With DFT-PBEsol, we obtain for Cl substituting for O (3-fold site) in LaTi2BiO6 [R32] (1 in 18) a N(E) within ~0.4 eV of EF of 0.445 states/eV per atom.